Computed values

rutile TiO2 (P42/mnm), interstitial H next to interstitial H, charge +2, C1 symmetry, local vibrational mode: the 2nd highest of 4, mainly a stretch of O-H by r²SCAN (remark: the perfect host has unstable modes in r2SCAN) => mode kinetic energy fraction on one of the two defect H atoms 0.94, mode kinetic energy fraction on O at 0.98 Å from the defect's H 0.06, tilt of the oscillation direction away from the c-axis for one of the two H atoms of the defect complex 87 degrees
pristine Mo(110), O atom (bonded to H and C, and to Mo of the surface) of intact adsorbed HCOOH, adsorbate coverage of 0.89 per nm² by RPBE ΔSCF on r2SCAN+rVV10 geometries => O 1s binding energy (referenced to the Fermi level, calibrated to one measured line) 533.16 eV
the gas-phase protolysis HfCl4 + H2O2 → Hf(OOH)Cl3 + HCl by transition-state theory with Eckart tunneling on ωB97M-V//ωB97X-D3(BJ) (remark: this method missed its lab check on rates) => log10 of the reaction efficiency k/k_coll at 100 °C in the high-pressure limit -4.6, log10 of the reaction efficiency k/k_coll at 200 °C in the high-pressure limit -4.6, log10 of the reaction efficiency k/k_coll at 300 °C in the high-pressure limit -4.6, log10 of the reaction efficiency k/k_coll at 400 °C in the high-pressure limit -4.6
monoclinic hafnia (P21/c, no. 14), N_O–F_i center, charge -1, spin 1/2, on the O site with 3 Hf at a mean 2.08 Å, about C1 symmetry, nucleus: O with 3 Hf at 2.04 to 2.09 Å, 2.44 Å from the atom with the most spin by r2SCAN on HSE06 geometries (remark: this charge is never the stable one) => ¹⁷O CQ 0.64 MHz, atomic spin population (Voronoi partitioning) 0.073 electrons
C segregated at the fcc Rh Σ5 (310)[001] symmetric tilt GB, interstitial, 1.09 solute atoms/nm² by LAK + Landauer transport (remark: the same calculation in r2SCAN missed its lab check on pure metals' clean boundaries; may not be converged) => change in specific resistance relative to the clean grain boundary 0.005 fΩ m², specific resistance 0.507 fΩ m², average probability of electron reflection 54.7 %, ballistic Landauer conductance per unit area 1.078 ×10¹⁵ S/m²
the aqueous equilibrium [ZrCl5(H2O)]⁻ + Cl⁻ ⇌ [ZrCl6]²⁻ + H2O by r2SCAN-D4/SMD//B3LYP-D4 with 12 explicit outer waters (remark: the same calculation in ωB97M-V/SMD missed its lab check; the method's mean absolute error on like measurements is 1.9 log units) => log10 of the association constant at 25 °C -6.5
wurtzite Al0.67Sc0.33N with Si on 2.08% of the cation sites and C on 2.08% of the anion sites, fully relaxed Al31Sc16SiCN47 supercell, one special quasi-random structure by r2SCAN+rVV10 (remark: this method missed its lab check) => kt2 (electromechanical coupling) 20.7 %
gas-phase dissociative ionization e⁻ + SbH2(vinyl) → SbH2⁺ + C2H3 + 2 e⁻ by r2SCAN-D4//ωB97X-D3(BJ) (remark: not checked against measurements) => 0 K thermochemical threshold energy 11.38 eV
clean C54-TiSi2(001) slab, Hf atom (bonded to 3 N and 2 C, and to 2 Si of the surface) of intact adsorbed HfCp(NMe2)3, adsorbate coverage of 0.64 per nm² by RPBE ΔSCF on r2SCAN+rVV10 geometries (remark: its lab check passed, but had no case like this; the thin slab distorts; the surface is metastable, as it has a lower form; partly dissociated, with a bond stretched by over 18%; its calibration, in a metal, may not carry over; less sure for a transition metal in a compound) => Hf 4f7/2 binding energy (referenced to the Fermi level, calibrated to one measured line) 15.46 eV
tetragonal (P42/nmc) ZrO2 doped with 6.25 at.% Ge (cation basis), coherent with the (001) plane of the polar phase at +1% biaxial strain, in its own most stable orientation, one SQS supercell (Zr30Ge2O64) by GGA-PBEsol (remark: the same calculation in r2SCAN+rVV10 missed its lab check; the tetragonal cell is distorted, and is tetragonal only on average) => energy relative to the polar orthorhombic Pca2_1 film -7.0 meV per formula unit
bare W(110), C atom (in C2H6N; bonded to 3 H and N; one of 2 alike) of reacted Ta(NMe2)5 (split into C8H24N4Ta (on W) and C2H6N (on W)), coverage 0.88 per nm² by r2SCAN ΔSCF on r2SCAN+rVV10 geometries (remark: its lab check passed, but had no case like this; other products may be lower) => C 1s binding energy (referenced to the Fermi level, calibrated to one measured line) 285.65 eV
gas-phase dissociation SnMe3(OSiH3) → SnMe2(OSiH3) + CH3 by ωB97M-V//ωB97X-D3(BJ) (remark: not checked against measurements) => bond dissociation energy at 0 K 2.96 eV
the gas-phase protolysis SiH2Cl2 + CH3OH → SiHCl2OCH3 + H2 by transition-state theory with Eckart tunneling on ωB97M-V//ωB97X-D3(BJ) (remark: this method missed its lab check on rates) => log10 of the reaction efficiency k/k_coll at 100 °C in the high-pressure limit -19.9, log10 of the reaction efficiency k/k_coll at 200 °C in the high-pressure limit -16.9, log10 of the reaction efficiency k/k_coll at 300 °C in the high-pressure limit -14.9, log10 of the reaction efficiency k/k_coll at 400 °C in the high-pressure limit -13.4
gas-phase dissociative electron attachment e⁻ + Ti(tBu)Cl3 → Ti(tBu)Cl2⁻ (rearranged) + Cl by ωB97M-V//ωB97X-D3(BJ) (remark: not checked against measurements) => 0 K thermochemical threshold energy 2.61 eV
isolated system of one neutral helium atom and one neutral cobalt atom, lowest-energy state found, ratio of the interatomic potential to the unscreened nuclear repulsion by scalar-relativistic r2SCAN (remark: not checked against measurements) => interatomic screening function at 0.05 Å separation 0.689, interatomic screening function at 0.07 Å separation 0.609, interatomic screening function at 0.1 Å separation 0.512, interatomic screening function at 0.125 Å separation 0.450, interatomic screening function at 0.15 Å separation 0.399, interatomic screening function at 0.2 Å separation 0.313
amorphous indium gallium zinc oxide with an atomic ratio of In:Ga:Zn = 5:1:3, Ga atom (bonded to 4 O at 1.82 to 1.91 Å), quenched structure 4, no defects by LAK on r2SCAN geometries (remark: such values missed their lab check; a learned potential made the glass) => NQCC C_Q for Ga-71 14.5 MHz
bare Cu(111) surface, HfCl4 adsorbed on a full inhibitor layer of CF3COOH (bound by CF3COOH → C2O2F3* + ½ H2; 6.1 per nm²), 1.48 nm² of surface per supercell by rev-vdW-DF2//r2SCAN+rVV10 (remark: not checked against measurements) => molecular adsorption energy, E(surface + molecule) − E(surface) − E(molecule) -0.29 eV
SiH2(OH)-Ge(SiH3)3 + HO2⁻ reaction in aqueous solution (Si–Ge bond oxidation, SiGe cluster model), extra explicit H2O: 3, etchant: 1 mol/L, reaction type: multistep oxidation by ωB97M-V/SMD//B3LYP-D4 (remark: this method missed its lab check; ωB97M-V's barriers for Ge and SiGe are far above those from measured etch rates) => contribution of the gas-phase electronic energy to Δ‡G at T = 25 °C 24.1 kJ/mol, continuum solvation contribution to ΔG‡ at 25 °C 6.6 kJ/mol, zero-point correction to the Gibbs free energy barrier at 25 °C -1.3 kJ/mol, thermal contribution to the activation enthalpy (excluding zero-point energy) at 25 °C -1.7 kJ/mol, entropy correction (-TΔS) to the Gibbs activation energy at 25 °C 3.5 kJ/mol
CH3N(CH)NH2(ads) on Ni(111) by r2SCAN+rVV10//rev-vdW-DF2 (remark: the same calculation in rev-vdW-DF2 missed its lab check) => formation energy relative to CH4(g), NH3(g) and H2(g) 3.21 eV
zinc(II) selenide (ZnSe) (F-43m, no. 216), Ca_Zn at the ISF on the (111) plane, net charge 0 e by HSE06 on r2SCAN geometries (remark: not checked against measurements) => segregation energy at the site closest to the fault plane (negative = bound) -0.084 eV
(101)-oriented α-cristobalite SiO2 with a single-silanol surface concentration of 4.9 × 10¹⁴ cm⁻², C atom (in C6H18HfN3; bonded to 3 H and N; one of 6 alike) of the adsorbed product of the step O-H* + HfCp(NMe2)3 → O-Hf(NMe2)3* + CpH, adsorbate coverage of 0.61 per nm² by r2SCAN ΔSCF on r2SCAN+rVV10 geometries (remark: not checked against measurements; the product may have lower forms) => BE(C 1s) − BE(C 1s of C bound to 3 H and one N in gas-phase HfCp(NMe2)3) 0.03 eV, initial-state C 1s binding-energy shift vs. C bound to 3 H and N in gas-phase CpHf(NMe2)3 0.47 eV, final-state component of the C 1s CLS vs C bonded to 3 H and N in HfCp(NMe2)3(g) -0.44 eV
amorphous InGaZnO4, defect-free by LAK on r2SCAN geometries (remark: such values missed their lab check; a learned potential made the glass) => mean absolute ¹⁷O quadrupolar coupling constant C_Q averaged over 8 quenched samples 3.39 MHz, minimum over 8 quenched structures of the average absolute quadrupolar coupling C_Q for ¹⁷O 3.08 MHz, mean absolute ¹⁷O quadrupolar coupling constant C_Q (maximum of 8 quenched samples) 3.61 MHz, scatter (1σ) of the mean size of the quadrupole coupling C_Q of ¹⁷O (over 8 quenched samples) 0.16 MHz, mean size of the quadrupole coupling C_Q of ⁶⁷Zn (mean over 8 quenched samples) 22.6 MHz, mean size of the quadrupole coupling C_Q of ⁶⁷Zn (lowest of 8 quenched samples) 19.8 MHz
near-interface Sn_Ga in a-SiO2/a-InGaZnO4 (model 2), distance from interface 1 into the amorphous InGaZnO4: 3.9 Å by TASK (remark: one site in one model; shallow levels aren't counted) => q for E_VBM ≤ EF ≤ E_CBM in a-InGaZnO4 1 e
amorphous In-Ga oxide (In:Ga = 1:1), O atom (bonded to 1 In and 2 Ga; 3.15 Å from the defect) at an O vacancy holding one H (charge +1; as H on metal; the missing O was bonded to 1 In and 2 Ga; nearest metals Ga at 1.7 Å, In at 2.2 Å, Ga at 2.8 Å, In at 3.4 Å and Ga at 3.6 Å) by r²SCAN (remark: such values missed their lab check; a learned potential made the glass; includes a lasting rearrangement of the glass) => C_Q(¹⁷O) 4.19 MHz, electric-field-gradient (EFG) asymmetry η 0.80